First-principles data

LiAg2Ge (Fm-3m)
functional: hybrid DFT (HSE06)
remark: not checked against measurements
ballistic-limit conductance per cross-sectional area, current crossing the (001) plane: 0.648 ×10¹⁵ S/m²
ballistic-limit conductance per cross-sectional area, current crossing the (110) plane: 0.640 ×10¹⁵ S/m²
ballistic-limit conductance per cross-sectional area, current crossing the (111) plane: 0.647 ×10¹⁵ S/m²
⟨G/A⟩ in the ballistic limit, averaged over all plane normals: 0.644 ×10¹⁵ S/m²

elemental iodine (I) (Immm), r2SCAN-relaxed structure, a < b < c
functional: LAK
remark: without dispersion, so weakly bound layers or chains may lie too far apart; the lattice has imaginary phonons at 295 K in one or more functionals
ballistic-limit conductance per cross-sectional area, current crossing the (111) plane: 0.603 ×10¹⁵ S/m²

L12 scandium trialuminide
functional: hybrid DFT (HSE06)
remark: not checked against measurements
ballistic-limit conductance per cross-sectional area, current crossing the (001) plane: 0.577 ×10¹⁵ S/m²
ballistic-limit conductance per cross-sectional area, current crossing the (110) plane: 0.566 ×10¹⁵ S/m²
ballistic-limit conductance per cross-sectional area, current crossing the (111) plane: 0.540 ×10¹⁵ S/m²
⟨G/A⟩ in the ballistic limit, averaged over all plane normals: 0.564 ×10¹⁵ S/m²

K3Au5Tl (Imma), after r2SCAN structural relaxation, unit cell with a < c < b
functional: LAK
ballistic-limit conductance per cross-sectional area, current crossing the (111) plane: 0.222 ×10¹⁵ S/m²

Zr3Cu4Si6 (I4/mmm), r2SCAN-optimized geometry
functional: LAK
ballistic-limit conductance per cross-sectional area, current crossing the (001) plane: 0.167 ×10¹⁵ S/m²
ballistic-limit conductance per cross-sectional area, current crossing the (100) plane: 0.364 ×10¹⁵ S/m²
ballistic-limit conductance per cross-sectional area, current crossing the (110) plane: 0.338 ×10¹⁵ S/m²
ballistic-limit conductance per cross-sectional area, current crossing the (101) plane: 0.362 ×10¹⁵ S/m²
ballistic-limit conductance per cross-sectional area, current crossing the (111) plane: 0.338 ×10¹⁵ S/m²

Rb2Hg7 (P-3m1), r2SCAN structure
functional: r2SCAN + SOC
ballistic-limit conductance per cross-sectional area, current crossing the (0001) plane: 0.258 ×10¹⁵ S/m²
ballistic-limit conductance per cross-sectional area, current crossing the (10-10) plane: 0.260 ×10¹⁵ S/m²
ballistic-limit conductance per cross-sectional area, current crossing the (11-20) plane: 0.265 ×10¹⁵ S/m²
ballistic-limit conductance per cross-sectional area, current crossing the (10-11) plane: 0.274 ×10¹⁵ S/m²

CaRhSn2 (Cmcm), after r2SCAN structural relaxation, unit cell with a < c < b
functional: LAK
ballistic-limit conductance per cross-sectional area, current crossing the (111) plane: 0.417 ×10¹⁵ S/m²

dimagnesium plumbide (Mg2Pb) (Pnma), r²SCAN meta-GGA geometry, axes labelled c, a, b from longest to shortest
functional: DFT (r2SCAN)
ballistic-limit conductance per cross-sectional area, current crossing the (111) plane: 0.273 ×10¹⁵ S/m²